According to r2SCAN, AgHf2 (I4/mmm) has a σ_abs/V for a small spherical nanoparticle in water at λ = 400–700 nm of 12 μm²/μm³ and a σ_abs/V for a small spherical nanoparticle in water at λ = 700–1350 nm of 4.7 μm²/μm³.
According to r2SCAN, Ga2Ni3PtSc2 (P3m1) has a σ_abs/V for a small spherical nanoparticle in water at λ = 400–700 nm of 19 μm²/μm³ and a σ_abs/V for a small spherical nanoparticle in water at λ = 700–1350 nm of 5.7 μm²/μm³.
At the r2SCAN level, Ta10Ga6C (P-31m) shows a σ_abs/V for a small spherical nanoparticle in water at λ = 400–700 nm of 12 μm²/μm³ and a σ_abs/V for a small spherical nanoparticle in water at λ = 700–1350 nm of 4.9 μm²/μm³.
According to r²SCAN+rVV10, wurtzite-stannite Ag2HgSe4Sn has a σ_abs/V for a small spherical nanoparticle in water at λ = 400–700 nm of 7.9 μm²/μm³ and a σ_abs/V for a small spherical nanoparticle in water at λ = 700–1350 nm of 2.6 μm²/μm³.
At the r2SCAN level, AlGaLa2Pd4 (P-3m1) shows a σ_abs/V for a small spherical nanoparticle in water at λ = 400–700 nm of 23 μm²/μm³ and a σ_abs/V for a small spherical nanoparticle in water at λ = 700–1350 nm of 6.5 μm²/μm³.
At the r2SCAN level, B4Nb3Zr (Pmm2) shows a σ_abs/V for a small spherical nanoparticle in water at λ = 400–700 nm of 13 μm²/μm³ and a σ_abs/V for a small spherical nanoparticle in water at λ = 700–1350 nm of 4.6 μm²/μm³.
At the r2SCAN level, AlCaIr2Y (Imm2) shows a σ_abs/V for a small spherical nanoparticle in water at λ = 400–700 nm of 16 μm²/μm³ and a σ_abs/V for a small spherical nanoparticle in water at λ = 700–1350 nm of 6.2 μm²/μm³.
At the r2SCAN level, Co2Pt3Ti4 (P-3m1) shows a σ_abs/V for a small spherical nanoparticle in water at λ = 400–700 nm of 9.5 μm²/μm³ and a σ_abs/V for a small spherical nanoparticle in water at λ = 700–1350 nm of 4.2 μm²/μm³.
At the r2SCAN level, BIn2Ir4Mg2 (I4/mmm) shows a σ_abs/V for a small spherical nanoparticle in water at λ = 400–700 nm of 18 μm²/μm³ and a σ_abs/V for a small spherical nanoparticle in water at λ = 700–1350 nm of 7.8 μm²/μm³.
At the r2SCAN level, IrNiZn (I4mm) shows a σ_abs/V for a small spherical nanoparticle in water at λ = 400–700 nm of 13 μm²/μm³ and a σ_abs/V for a small spherical nanoparticle in water at λ = 700–1350 nm of 3.3 μm²/μm³.
According to r2SCAN, Al6Hf6N (Fd-3m) has a σ_abs/V for a small spherical nanoparticle in water at λ = 400–700 nm of 12 μm²/μm³ and a σ_abs/V for a small spherical nanoparticle in water at λ = 700–1350 nm of 5.1 μm²/μm³.
At the r2SCAN level, Y3Cu2Ga3 (Cmcm) shows a σ_abs/V for a small spherical nanoparticle in water at λ = 400–700 nm of 22 μm²/μm³ and a σ_abs/V for a small spherical nanoparticle in water at λ = 700–1350 nm of 6.0 μm²/μm³.
According to r2SCAN, IrPRh (F-43m) has a σ_abs/V for a small spherical nanoparticle in water at λ = 400–700 nm of 17 μm²/μm³ and a σ_abs/V for a small spherical nanoparticle in water at λ = 700–1350 nm of 7.8 μm²/μm³.
According to r2SCAN, Ca3Ga2Sn2 (Immm) has a σ_abs/V for a small spherical nanoparticle in water at λ = 400–700 nm of 11 μm²/μm³ and a σ_abs/V for a small spherical nanoparticle in water at λ = 700–1350 nm of 4.9 μm²/μm³.
At the r2SCAN level, HfCu4In (F-43m) shows a σ_abs/V for a small spherical nanoparticle in water at λ = 400–700 nm of 14 μm²/μm³ and a σ_abs/V for a small spherical nanoparticle in water at λ = 700–1350 nm of 1.9 μm²/μm³.
According to r2SCAN, La4RuIn (F-43m) has a σ_abs/V for a small spherical nanoparticle in water at λ = 400–700 nm of 14 μm²/μm³ and a σ_abs/V for a small spherical nanoparticle in water at λ = 700–1350 nm of 4.4 μm²/μm³.
At the r²SCAN+rVV10 level, AsSb2SeSn4 (Fmm2) shows a σ_abs/V for a small spherical nanoparticle in water at λ = 400–700 nm of 9.8 μm²/μm³ and a σ_abs/V for a small spherical nanoparticle in water at λ = 700–1350 nm of 3.7 μm²/μm³.
At the r²SCAN+rVV10 level, AgCd2GaS2Se2 (Pm) shows a σ_abs/V for a small spherical nanoparticle in water at λ = 400–700 nm of 4.4 μm²/μm³ and a σ_abs/V for a small spherical nanoparticle in water at λ = 700–1350 nm of 1.6 μm²/μm³.
According to r2SCAN, La2YO3 (P-3m1) has a σ_abs/V for a small spherical nanoparticle in water at λ = 400–700 nm of 60 μm²/μm³ and a σ_abs/V for a small spherical nanoparticle in water at λ = 700–1350 nm of 4.9 μm²/μm³.
According to r2SCAN, HfPTe (Immm) has a σ_abs/V for a small spherical nanoparticle in water at λ = 400–700 nm of 9.1 μm²/μm³ and a σ_abs/V for a small spherical nanoparticle in water at λ = 700–1350 nm of 4.4 μm²/μm³.
According to r2SCAN, AlAuCuPd (F-43m) has a σ_abs/V for a small spherical nanoparticle in water at λ = 400–700 nm of 39 μm²/μm³ and a σ_abs/V for a small spherical nanoparticle in water at λ = 700–1350 nm of 0.80 μm²/μm³.
According to r2SCAN, GeRhZr (P-62m) has a σ_abs/V for a small spherical nanoparticle in water at λ = 400–700 nm of 11 μm²/μm³ and a σ_abs/V for a small spherical nanoparticle in water at λ = 700–1350 nm of 4.3 μm²/μm³.
At the r2SCAN level, Al2Au2Sr (I4/mmm) shows a σ_abs/V for a small spherical nanoparticle in water at λ = 400–700 nm of 31 μm²/μm³ and a σ_abs/V for a small spherical nanoparticle in water at λ = 700–1350 nm of 2.9 μm²/μm³.
At the r2SCAN level, In5MgSc2 (Pbam) shows a σ_abs/V for a small spherical nanoparticle in water at λ = 400–700 nm of 14 μm²/μm³ and a σ_abs/V for a small spherical nanoparticle in water at λ = 700–1350 nm of 3.1 μm²/μm³.